r2SCAN run on rhombohedral yttrium oxide chloride finished: electronic permittivity by r2SCAN = 3.34